{"formula": "beta-gallia", "case": "Ga vacancy defect paired with Ti at the Ga position, charge +1, spin 1/2, on the Ga site with 4 O at a mean 1.84 Å and the Ga site with 4 O at a mean 1.84 Å, about C2 symmetry, nucleus: Ga with 6 O at 1.91 to 2.09 Å, 4.48 Å from the atom with the most spin, mean of 2 alike", "xc": "PBEsol on HSE06 geometries", "remark": "the ground state is unsure; may be spin-contaminated; the isotropic part lacks core polarization", "isotropic ⁶⁹Ga hyperfine coupling a [MHz]": 31.4, "axial ⁶⁹Ga hyperfine coupling b (A∥ = a + 2b) [MHz]": -0.17}
{"formula": "GaN (gallium(III) nitride)", "case": "Mo interstitial, charge +3, spin 3/2, about Cs symmetry, nucleus: Ga with 4 N at 1.91 to 2.02 Å, 2.81 Å from the atom with the most spin", "xc": "PBEsol on HSE06 geometries", "remark": "the isotropic part lacks core polarization", "isotropic ⁶⁹Ga hyperfine coupling a [MHz]": 16.0, "axial ⁶⁹Ga hyperfine coupling b (A∥ = a + 2b) [MHz]": -0.52}
{"formula": "InGaZnO4", "sg": "P2/m", "case": "W on In's site next to Zn on Ga's site, Ga and Zn ordered in rows, charge +1, spin 1/2, on the In site with 6 O at a mean 2.19 Å, about C1 symmetry, nucleus: Ga with 5 O at 1.86 to 2.12 Å, 3.64 Å from the atom with the most spin", "xc": "DD-PBE0 on HSE06 geometries", "remark": "the isotropic part lacks core polarization", "isotropic ⁶⁹Ga hyperfine coupling a [MHz]": 32.0, "axial ⁶⁹Ga hyperfine coupling b (A∥ = a + 2b) [MHz]": 1.41}
{"formula": "GaAs (gallium(III) arsenide)", "case": "As vacancy defect paired with C at the As position, charge -1, spin 1/2, about C1 symmetry, nucleus: Ga with 3 As at 2.50 to 2.61 Å and 1 Ga at 2.84 Å, 3.56 Å from the atom with the most spin", "xc": "r2SCAN on HSE06 geometries", "remark": "this charge is never the stable one; the isotropic part lacks core polarization; in a test radical the isotropic part was over 25% off the all-electron value", "isotropic ⁶⁹Ga hyperfine coupling a [MHz]": 284, "axial ⁶⁹Ga hyperfine coupling b (A∥ = a + 2b) [MHz]": 10.2}